Simulation summary

Compound	Case	Method	Remark	Result
orthorhombic (Pca2_1) Hf₀.₅Zr₀.₅O₂(111) ferroelectric capacitor with Ru(0001) electrodes at zero bias	6 cation planes thick, ordered alloy, hcp Ru strained to fit the film, abrupt single-domain model, polarization counted from cubic fluorite, with V in place of all the outermost cations and 1/2 O added for each outermost cation at its top interface, polarized toward the top interface	r2SCAN+rVV10	not checked against measurements; sensitive to spin; the film became distorted at an interface	n-type Schottky barrier shift at the top interface with respect to the stoichiometric case 0.61 eV
amorphous phase of InGaZnO₄ (270 K/ps quench)	O atom (neighbours Zn at 2.03 Å (which has 5 O), In at 2.05 Å (6 O), In at 2.14 Å (4 O); 3.57 Å from the defect) at an O vacancy with one H 3.0 Å away (charge -1; as H on metal; the missing O was bonded to 1 In, 1 Ga and 1 Zn; the metals nearest to the vacant site are Zn at 1.6 Å, In at 2.0 Å, Ga at 2.5 Å, Zn at 3.1 Å and Zn at 3.5 Å)	r2SCAN meta-GGA	not checked against measurements; a learned potential made the glass; it may ionize in a larger cell; metals trap two of the electrons, and in HSE06 such forms are almost never as stable as charge +1; includes a lasting rearrangement of the glass; without the cell's charged background, about 0.2 eV higher per unit of positive charge; with the core hole its sign may differ	initial-state ΔBE(O 1s) vs. the O mean in the defect-free film -1.11 eV; O 1s binding energy shift without final-state effects, relative to the same atom in the absence of the defect -0.73 eV